Within DD-PBE0 on HSE06 geometries, substitutional molybdenum in diamond cubic Si (Fd-3m) (charge -1, spin 1/2, about D2d symmetry, nucleus: Si with 4 Si at 2.35 to 2.36 Å, 4.51 Å from the atom with the most spin, mean of 8 alike) (remark: the isotropic part lacks core polarization) is found to have a ²⁹Si isotropic hf coupling (A_xx + A_yy + A_zz)/3 of 1.57 MHz and a ²⁹Si anisotropic HFCC A_aniso (A∥ = A_iso + 2A_aniso) of -0.20 MHz.